Relaxed structures from a DFT study of Si on C's site at the C core of the Lomer edge dislocation in SiC (F-43m)

They can include metastable forms and reference structures, such as a clean host or a free molecule. Learned potentials proposed many of the starting structures, and made any amorphous part.

The defect in the dipole's cell (C279Si281, charge +2, net moment 2 μB), relaxed in r2SCAN:
560
Lattice="15.3561 -15.482 -1.5404 15.3562 15.482 1.5401 0 0 12.3218" pbc="T T T"
Si 15.329 -13.813 0.001
C 16.973 -12.724 0
C 13.929 -12.642 0
Si 15.75 -9.394 0
Si 18.825 -9.448 -0.001
Si 12.741 -9.312 0
Si 9.729 -9.198 0.001
C 20.425 -8.362 -0.002
C 14.277 -8.263 0
C 17.312 -8.307 -0.001
C 8.185 -8.193 0
C 11.271 -8.205 0
Si 6.648 -5.16 0
Si 9.724 -5.16 0
Si 12.731 -5.071 0
Si 15.723 -4.991 -0.001
Si 18.8 -4.961 -0.003
Si 21.925 -4.925 -0.02
Si 25.109 -4.9 0.001
C 8.186 -4.176 0
C 5.177 -4.058 0
C 11.195 -4.058 0
C 14.159 -3.905 0
C 17.202 -3.862 -0.001
C 20.313 -3.803 -0.003
C 26.779 -3.836 -0.03
C 23.477 -3.747 -0.026
Si 7.037 -1.041 0
Si 9.338 -1.041 0
Si 4.185 -0.676 0
Si 12.192 -0.676 -0.001
Si 1.143 -0.579 -0.001
Si 15.24 -0.583 -0.001
Si 18.34 -0.517 -0.002
Si 28.768 -0.508 -0.01
Si 21.524 -0.371 -0.005
C 15.081 -14.899 1.541
Si 14.085 -11.552 1.543
Si 17.128 -11.63 1.541
C 18.759 -10.564 1.54
C 15.669 -10.486 1.541
C 12.682 -10.368 1.541
Si 8.185 -7.178 1.54
Si 11.272 -7.182 1.541
Si 14.286 -7.194 1.54
Si 17.318 -7.197 1.54
Si 20.421 -7.219 1.54
Si 23.533 -7.221 1.54
C 6.638 -6.175 1.54
C 9.733 -6.175 1.54
C 12.776 -6.117 1.54
C 15.783 -6.083 1.54
C 18.857 -6.082 1.54
C 21.97 -6.054 1.54
Si 8.187 -3.174 1.54
Si 5.254 -3.017 1.54
Si 11.121 -3.017 1.54
Si 14.029 -2.822 1.54
Si 17.066 -2.762 1.54
Si 27.024 -2.791 1.538
Si 20.172 -2.682 1.54
Si 23.247 -2.671 1.54
C 6.772 -2.047 1.54
C 9.603 -2.048 1.54
C 3.938 -1.755 1.541
C 12.439 -1.756 1.54
C 15.45 -1.668 1.54
C 18.521 -1.613 1.54
C 28.589 -1.603 1.54
C 21.656 -1.498 1.54
Si 25.194 -1.5 1.541
Si 6.24 1.436 1.54
Si 10.136 1.435 1.54
Si 3.057 1.6 1.541
Si 13.322 1.597 1.54
Si 16.412 1.66 1.54
Si 19.434 1.755 1.54
Si 27.675 1.79 1.541
Si 22.256 2.094 1.541
Si 24.838 2.124 1.542
C 8.186 2.406 1.54
C 4.782 2.654 1.54
C 11.594 2.652 1.54
C 14.763 2.753 1.54
C 17.817 2.824 1.54
C 20.703 3.044 1.541
C 26.394 3.06 1.541
C 23.537 3.338 1.541
Si 6.618 5.938 1.539
Si 9.751 5.939 1.54
Si 12.904 6.033 1.54
Si 15.985 6.078 1.54
Si 18.992 6.161 1.54
Si 21.997 6.282 1.541
C 8.184 7.104 1.539
C 11.298 7.123 1.54
C 14.421 7.169 1.539
C 17.454 7.213 1.54
C 20.457 7.277 1.54
Si 18.998 10.409 1.54
Si 12.936 10.496 1.523
Si 16.009 10.486 1.539
C 14.526 11.618 1.54
C 17.57 11.576 1.54
Si 15.329 -13.812 3.084
C 16.974 -12.724 3.081
C 13.934 -12.634 3.09
Si 15.75 -9.394 3.081
Si 18.825 -9.448 3.081
Si 12.741 -9.311 3.082
Si 9.729 -9.197 3.082
C 20.425 -8.362 3.082
C 14.278 -8.262 3.081
C 17.312 -8.306 3.081
C 8.185 -8.192 3.081
C 11.271 -8.204 3.081
Si 6.648 -5.16 3.081
Si 9.724 -5.159 3.08
Si 12.732 -5.071 3.08
Si 15.723 -4.991 3.081
Si 18.801 -4.96 3.082
Si 21.926 -4.925 3.099
Si 25.109 -4.899 3.079
C 8.186 -4.176 3.08
C 5.177 -4.058 3.081
C 11.195 -4.058 3.08
C 14.159 -3.905 3.08
C 17.203 -3.862 3.08
C 20.313 -3.802 3.082
C 26.778 -3.834 3.109
C 23.477 -3.746 3.106
Si 7.037 -1.041 3.081
Si 9.338 -1.041 3.081
Si 4.185 -0.676 3.082
Si 12.192 -0.676 3.08
Si 1.143 -0.579 3.083
Si 15.24 -0.583 3.081
Si 18.34 -0.517 3.081
Si 28.767 -0.507 3.091
Si 21.525 -0.371 3.085
C 5.901 0.378 3.081
C 10.474 0.378 3.08
C 2.806 0.518 3.081
C 13.573 0.515 3.08
C 16.661 0.575 3.081
C 19.759 0.67 3.081
C 27.383 0.726 3.113
C 22.745 1.059 3.084
C 24.345 1.121 3.103
Si 8.186 3.574 3.081
Si 4.908 3.759 3.081
Si 11.466 3.757 3.08
Si 14.606 3.846 3.081
Si 17.655 3.914 3.081
Si 20.606 4.102 3.081
Si 26.484 4.117 3.084
Si 23.539 4.305 3.083
C 6.595 4.779 3.08
C 9.777 4.779 3.08
C 12.971 4.916 3.08
C 16.068 4.986 3.081
C 19.053 5.105 3.081
C 22.007 5.275 3.081
C 25.074 5.275 3.082
Si 11.297 8.267 3.08
Si 14.413 8.276 3.08
Si 17.446 8.282 3.081
Si 20.456 8.298 3.081
C 9.737 9.437 3.08
C 12.871 9.394 3.081
C 15.946 9.395 3.081
C 18.951 9.364 3.081
Si 14.684 12.719 3.081
Si 17.707 12.659 3.081
C 16.291 13.817 3.081
Si 25.644 -0.189 3.279
C 15.071 -14.902 4.621
Si 17.128 -11.63 4.622
Si 14.088 -11.549 4.627
C 18.759 -10.564 4.622
C 15.671 -10.484 4.623
C 12.683 -10.365 4.624
Si 8.185 -7.177 4.621
Si 11.273 -7.18 4.621
Si 14.287 -7.193 4.621
Si 17.321 -7.196 4.622
Si 20.422 -7.221 4.627
Si 23.537 -7.221 4.623
C 6.638 -6.174 4.621
C 9.733 -6.174 4.621
C 12.778 -6.116 4.62
C 15.785 -6.082 4.621
C 18.86 -6.082 4.623
C 21.97 -6.061 4.632
Si 8.186 -3.174 4.621
Si 5.25 -3.016 4.621
Si 11.123 -3.016 4.62
Si 14.036 -2.821 4.62
Si 17.087 -2.761 4.62
Si 20.239 -2.676 4.62
Si 26.855 -2.673 4.628
Si 23.512 -2.549 4.621
C 6.77 -2.048 4.621
C 9.603 -2.048 4.62
C 3.931 -1.757 4.621
C 12.443 -1.757 4.62
C 15.461 -1.669 4.62
C 18.553 -1.613 4.62
C 28.538 -1.607 4.621
C 21.761 -1.483 4.62
Si 6.239 1.436 4.621
Si 10.136 1.435 4.621
Si 3.056 1.6 4.622
Si 13.322 1.597 4.621
Si 16.412 1.66 4.621
Si 19.433 1.756 4.622
Si 27.688 1.798 4.649
Si 22.251 2.095 4.627
C 8.186 2.406 4.621
C 4.781 2.654 4.621
C 11.594 2.652 4.621
C 14.762 2.753 4.621
C 17.816 2.825 4.621
C 20.7 3.046 4.622
C 26.395 3.064 4.628
C 23.528 3.346 4.63
Si 6.618 5.938 4.621
Si 9.751 5.939 4.621
Si 12.903 6.033 4.621
Si 15.985 6.078 4.621
Si 18.991 6.162 4.621
Si 21.997 6.283 4.622
C 8.184 7.104 4.621
C 11.298 7.123 4.621
C 14.42 7.169 4.622
C 17.454 7.214 4.621
C 20.456 7.277 4.621
Si 18.998 10.409 4.621
Si 12.936 10.497 4.637
Si 16.009 10.486 4.622
C 14.526 11.618 4.622
C 17.57 11.576 4.621
C 25.338 -1.472 4.663
Si 24.833 2.143 4.66
Si 15.322 -13.815 6.161
C 16.97 -12.725 6.161
C 13.923 -12.644 6.161
Si 15.753 -9.391 6.161
Si 18.826 -9.448 6.163
Si 12.743 -9.307 6.162
Si 9.729 -9.192 6.162
C 20.426 -8.363 6.164
C 14.28 -8.26 6.161
C 17.315 -8.304 6.162
C 8.184 -8.189 6.161
C 11.272 -8.201 6.161
Si 6.647 -5.159 6.161
Si 9.725 -5.159 6.161
Si 12.734 -5.07 6.161
Si 15.729 -4.989 6.161
Si 18.814 -4.954 6.161
Si 21.957 -4.892 6.162
Si 25.121 -4.886 6.16
C 8.186 -4.176 6.161
C 5.176 -4.058 6.161
C 11.197 -4.058 6.161
C 14.163 -3.905 6.161
C 17.213 -3.861 6.16
C 20.335 -3.795 6.161
C 26.752 -3.796 6.163
C 23.541 -3.695 6.161
Si 7.037 -1.04 6.161
Si 9.337 -1.04 6.161
Si 4.181 -0.676 6.161
Si 12.194 -0.677 6.161
Si 1.132 -0.581 6.162
Si 15.245 -0.584 6.161
Si 18.35 -0.518 6.161
Si 28.745 -0.511 6.164
Si 21.542 -0.369 6.163
Si 25.555 -0.352 6.193
C 5.899 0.377 6.161
C 10.476 0.377 6.161
C 2.8 0.516 6.161
C 13.575 0.514 6.16
C 16.664 0.574 6.161
C 19.763 0.669 6.161
C 27.337 0.686 6.167
C 22.735 1.063 6.162
C 24.356 1.07 6.164
Si 8.187 3.574 6.161
Si 4.908 3.759 6.162
Si 11.466 3.757 6.161
Si 14.606 3.846 6.161
Si 17.655 3.914 6.161
Si 20.605 4.103 6.162
Si 26.485 4.122 6.169
Si 23.537 4.311 6.17
C 6.595 4.779 6.162
C 9.777 4.779 6.161
C 12.971 4.916 6.161
C 16.068 4.986 6.162
C 19.052 5.106 6.162
C 22.005 5.279 6.164
C 25.073 5.279 6.164
Si 11.296 8.267 6.163
Si 14.414 8.274 6.166
Si 17.445 8.282 6.162
Si 20.455 8.299 6.161
C 9.738 9.44 6.162
C 12.874 9.386 6.172
C 15.945 9.395 6.163
C 18.951 9.365 6.161
Si 14.647 12.721 6.163
Si 17.695 12.661 6.162
C 16.271 13.815 6.161
C 15.071 -14.902 7.701
Si 17.128 -11.631 7.7
Si 14.088 -11.549 7.696
C 18.758 -10.566 7.701
C 15.67 -10.484 7.699
C 12.683 -10.366 7.699
Si 8.185 -7.176 7.702
Si 11.273 -7.18 7.702
Si 14.289 -7.192 7.701
Si 17.324 -7.194 7.701
Si 20.43 -7.212 7.701
Si 23.542 -7.215 7.701
C 6.637 -6.174 7.702
C 9.733 -6.174 7.702
C 12.779 -6.116 7.701
C 15.788 -6.081 7.701
C 18.865 -6.078 7.701
C 21.985 -6.042 7.701
Si 8.186 -3.174 7.701
Si 5.249 -3.016 7.702
Si 11.123 -3.016 7.701
Si 14.038 -2.821 7.701
Si 17.092 -2.761 7.701
Si 20.248 -2.673 7.701
Si 26.841 -2.674 7.701
Si 23.534 -2.545 7.701
C 6.77 -2.049 7.701
C 9.603 -2.049 7.701
C 3.929 -1.757 7.702
C 12.444 -1.757 7.701
C 15.463 -1.67 7.701
C 18.557 -1.613 7.701
C 28.532 -1.609 7.701
C 21.769 -1.482 7.701
C 25.32 -1.482 7.701
Si 6.238 1.435 7.701
Si 10.137 1.434 7.701
Si 3.053 1.598 7.701
Si 13.324 1.596 7.701
Si 16.414 1.659 7.7
Si 19.435 1.755 7.701
Si 27.664 1.772 7.702
Si 22.253 2.094 7.702
Si 24.836 2.109 7.702
C 8.186 2.406 7.701
C 4.78 2.653 7.701
C 11.595 2.652 7.701
C 14.763 2.753 7.701
C 17.817 2.824 7.701
C 20.701 3.046 7.702
C 26.39 3.056 7.702
C 23.541 3.331 7.702
Si 6.62 5.938 7.702
Si 9.751 5.938 7.702
Si 12.903 6.032 7.702
Si 15.985 6.078 7.702
Si 18.991 6.163 7.702
Si 21.995 6.288 7.702
C 8.186 7.104 7.703
C 11.298 7.122 7.702
C 14.421 7.167 7.704
C 17.454 7.214 7.702
C 20.454 7.28 7.702
Si 18.995 10.411 7.702
Si 12.917 10.523 7.704
Si 16.002 10.49 7.702
C 14.518 11.62 7.702
C 17.566 11.577 7.702
Si 15.329 -13.812 9.238
C 16.973 -12.724 9.241
C 13.935 -12.634 9.233
Si 15.751 -9.393 9.24
Si 18.825 -9.448 9.239
Si 12.742 -9.311 9.241
Si 9.729 -9.197 9.241
C 20.426 -8.364 9.237
C 14.278 -8.262 9.241
C 17.313 -8.306 9.24
C 8.185 -8.192 9.241
C 11.271 -8.204 9.241
Si 6.647 -5.159 9.242
Si 9.725 -5.159 9.242
Si 12.734 -5.07 9.241
Si 15.729 -4.989 9.241
Si 18.814 -4.954 9.241
Si 21.957 -4.892 9.239
Si 25.121 -4.886 9.241
C 8.186 -4.176 9.241
C 5.176 -4.058 9.242
C 11.197 -4.058 9.241
C 14.163 -3.905 9.241
C 17.212 -3.861 9.241
C 20.335 -3.795 9.24
C 26.752 -3.796 9.239
C 23.541 -3.696 9.241
Si 7.037 -1.04 9.241
Si 9.337 -1.04 9.241
Si 4.181 -0.676 9.241
Si 12.194 -0.677 9.241
Si 1.132 -0.581 9.241
Si 15.245 -0.583 9.24
Si 18.35 -0.518 9.24
Si 28.745 -0.512 9.238
Si 21.542 -0.369 9.239
Si 25.556 -0.352 9.209
C 5.899 0.377 9.241
C 10.476 0.377 9.241
C 2.801 0.516 9.242
C 13.575 0.514 9.241
C 16.664 0.574 9.241
C 19.763 0.669 9.241
C 27.338 0.685 9.236
C 22.736 1.062 9.243
C 24.356 1.069 9.241
Si 8.187 3.573 9.241
Si 4.908 3.758 9.241
Si 11.466 3.756 9.241
Si 14.606 3.845 9.241
Si 17.656 3.913 9.24
Si 20.605 4.103 9.24
Si 26.486 4.122 9.235
Si 23.537 4.311 9.234
C 6.596 4.777 9.241
C 9.778 4.777 9.241
C 12.971 4.915 9.241
C 16.069 4.984 9.241
C 19.053 5.105 9.242
C 22.005 5.278 9.239
C 25.074 5.279 9.24
Si 11.296 8.271 9.241
Si 14.409 8.281 9.241
Si 17.443 8.284 9.242
Si 20.454 8.3 9.242
C 9.742 9.443 9.241
C 12.866 9.4 9.241
C 15.943 9.397 9.242
C 18.949 9.365 9.242
Si 14.641 12.722 9.242
Si 17.692 12.661 9.242
C 16.268 13.814 9.242
C 25.339 -1.473 10.74
Si 24.834 2.142 10.743
C 15.081 -14.9 10.781
Si 14.085 -11.552 10.78
Si 17.128 -11.631 10.781
C 18.759 -10.564 10.781
C 15.669 -10.486 10.781
C 12.682 -10.368 10.781
Si 8.185 -7.178 10.782
Si 11.272 -7.182 10.782
Si 14.286 -7.194 10.781
Si 17.32 -7.197 10.78
Si 20.422 -7.221 10.775
Si 23.537 -7.221 10.778
C 6.638 -6.175 10.782
C 9.733 -6.175 10.782
C 12.777 -6.117 10.781
C 15.785 -6.083 10.781
C 18.859 -6.082 10.779
C 21.969 -6.061 10.769
Si 8.187 -3.174 10.781
Si 5.25 -3.016 10.782
Si 11.123 -3.016 10.781
Si 14.036 -2.821 10.781
Si 17.087 -2.761 10.781
Si 20.238 -2.677 10.781
Si 26.856 -2.674 10.774
Si 23.511 -2.55 10.781
C 6.771 -2.048 10.782
C 9.603 -2.048 10.781
C 3.931 -1.756 10.782
C 12.443 -1.756 10.781
C 15.461 -1.669 10.781
C 18.553 -1.613 10.781
C 28.539 -1.608 10.781
C 21.761 -1.483 10.781
Si 6.24 1.435 10.781
Si 10.136 1.435 10.781
Si 3.056 1.599 10.781
Si 13.323 1.597 10.781
Si 16.413 1.66 10.78
Si 19.433 1.755 10.78
Si 27.688 1.798 10.754
Si 22.252 2.094 10.776
C 8.187 2.406 10.781
C 4.782 2.653 10.781
C 11.594 2.652 10.781
C 14.763 2.753 10.781
C 17.816 2.825 10.781
C 20.701 3.045 10.782
C 26.396 3.063 10.775
C 23.529 3.345 10.775
Si 6.62 5.938 10.78
Si 9.752 5.938 10.78
Si 12.903 6.032 10.78
Si 15.985 6.077 10.78
Si 18.991 6.162 10.781
Si 21.997 6.283 10.781
C 8.186 7.104 10.779
C 11.298 7.122 10.78
C 14.422 7.166 10.779
C 17.454 7.213 10.781
C 20.456 7.277 10.781
Si 18.995 10.411 10.782
Si 12.917 10.523 10.779
Si 16.002 10.49 10.781
C 14.518 11.62 10.782
C 17.566 11.577 10.782
Si 25.647 -0.189 12.121
C 5.902 0.378 12.322
C 10.474 0.378 12.322
C 2.806 0.517 12.322
C 13.573 0.515 12.321
C 16.661 0.575 12.321
C 19.759 0.67 12.321
C 27.383 0.725 12.29
C 22.746 1.058 12.321
C 24.344 1.117 12.305
Si 8.187 3.574 12.321
Si 4.909 3.759 12.321
Si 11.466 3.757 12.321
Si 14.606 3.846 12.321
Si 17.656 3.913 12.321
Si 20.606 4.101 12.321
Si 26.485 4.117 12.32
Si 23.539 4.305 12.321
C 6.595 4.779 12.321
C 9.778 4.778 12.321
C 12.971 4.916 12.321
C 16.069 4.986 12.322
C 19.053 5.104 12.322
C 22.007 5.275 12.321
C 25.074 5.275 12.321
Si 11.296 8.267 12.319
Si 14.415 8.273 12.317
Si 17.445 8.282 12.321
Si 20.456 8.298 12.322
C 9.738 9.439 12.32
C 12.875 9.385 12.311
C 15.945 9.395 12.321
C 18.951 9.364 12.322
Si 14.647 12.72 12.321
Si 17.695 12.661 12.322
C 16.271 13.815 12.323
